Formula, Space group, Functional, Calculated largest E_g near the Fermi energy [eV], Calculated electronic gap between occupied and empty levels [eV]
Ge2HfN4, #9, DFT-HSE06, 2.656, 2.656
rock-salt NaH, -, DFT-r2SCAN, 4.420, 4.420